Computed values

1. In3Ga3P2Sb4 (space group Cm): PBE cell volume per atom 29.6 Å^3/atom
2. SnGe3 (space group R3m): PBEsol cell volume per atom 25.8 Å^3/atom
3. Sn4S7Se (space group P3m1): PBE+D3(BJ) cell volume per atom 22.8 Å^3/atom
4. CSi3 (space group P2/m): PET-OMAD-S (machine-learned potential) cell volume per atom 14.8 Å^3/atom
5. Hf2ZrSnO8 (space group Immm): MACE-MPA-0 (machine-learned potential) cell volume per atom 12.9 Å^3/atom
6. TiNbO4 (space group Cmmm): CHGNet 0.3.0 (machine-learned potential) cell volume per atom 11.5 Å^3/atom
7. HfNbC2 (space group Pmmn): PBE cell volume per atom 11.9 Å^3/atom
8. hafnium titanate (space group P21/m): MACE-MPA-0 (machine-learned potential) cell volume per atom 11.9 Å^3/atom
9. W2MoGe6 (space group C222): PBEsol cell volume per atom 15.0 Å^3/atom
10. PdNiGe2 (space group Pmc21): LDA cell volume per atom 14.1 Å^3/atom
11. Sb4Te5Se (space group Cm): PBEsol cell volume per atom 30.7 Å^3/atom
12. PtPdGe (space group P-62m): PBEsol cell volume per atom 15.1 Å^3/atom